r²SCAN gives cubic ordered HgTe₀.₇₅Se₀.₂₅ (P4̄3m) a heat of formation of -0.20 eV per atom.